CCSD(T)//ωB97X-D3(BJ) predicts that ion-pair production in the gas phase (e + AsO(OH)$_2$ → AsO(OH)⁺ + OH⁻ + e) (remark: not checked against measurements) has a thermochemical threshold energy at 0 K of 10.41 eV.

ωB97M-V//ωB97X-D3(BJ) gives the gas-phase dissociative electron attachment e⁻ + Rh(NH3) → Rh⁻ + NH3 (remark: not checked against measurements; an atom's spin-orbit lowering may be too small) a thermochemical threshold energy at 0 K of 0.04 eV.

transition-state theory on r2SCAN+rVV10 predicts that MoF6 adsorbed on amorphous Al$_2$O$_3$ with no terminating surface groups (supercell area 1.11 nm², p$_{gas}$ = 10 Pa) (remark: one patch of a glass that a learned potential made; the adsorbed molecule has a nearly broken bond) has a log10 of the equilibrium fractional coverage by the intact molecule, ignoring reactions (250 °C) of 0.0.

hybrid DFT (HSE06) gives a Si dangling bond (backed by three Si) near the interface of HfO2/SiO2 on Si(001) (model 2) (0.6 Å into the Si from interface 4, the lower (001) face of Si against SiO2) (remark: one site in one model; one charge is only metastable; this method failed its lab check) a transition level above valence band of Si (+1/0) of -0.11 eV, a transition level below conduction band of Si (+1/0) of 1.24 eV, a transition level above valence band of amorphous HfO2 (+1/0) of 2.63 eV, a transition level below conduction band of amorphous HfO2 (+1/0) of 2.93 eV, a transition level above valence band of amorphous SiO2 (+1/0) of 3.60 eV and a transition level below conduction band of amorphous SiO2 (+1/0) of 3.87 eV.

PBE0-D3(BJ)/SMD//B3LYP-D4 predicts that aqueous germanium–hydrogen bond oxidation in the GeH(SiH$_3$)(OH)–H cluster model of SiGe with HO$_2$⁻ as the oxidizing agent (1 M etchant, +3 explicit H2O, multi-step oxidation) (remark: this method missed its lab check; no saddle was found, so a constrained structure stands in for it) has a Gibbs energy of the first transition state relative to the separated reactants (Ge-O forms, 25 °C) of 23.6 kJ/mol.

CCSD(T)//ωB97X-D3(BJ) predicts that the gas-phase dissociative ionization e⁻ + ReOCl3 → ReOCl2 + Cl⁺ + 2 e⁻ (remark: not checked against measurements; some of this molecule's thresholds have a large triples correction) has a thermochemical threshold energy at 0 K of 15.88 eV.

ωB97M-V//ωB97X-D3(BJ) gives the gas-phase dissociative electron attachment e⁻ + In(tBu)3 → In(tBu)2⁻ + tBu (remark: not checked against measurements) a thermochemical threshold energy at 0 K of 0.69 eV.

r2SCAN+rVV10 gives a T-phase (P42/nmc) Hf$_{0.5}$Zr$_{0.5}$O$_2$ (001) film with 6 layers of metal ions and vacuum on both sides (orientation given for a 3.6 Å × 3.6 Å × 5.2 Å cell, alternating hafnium and zirconium planes, biaxial strain ε = -1.5%, bare surfaces) (remark: the same calculation in HSE06 missed its lab check; the k-mesh can miss a band edge) an ionisation energy (from the bulk band edge, mean of both faces) of 8.22 eV.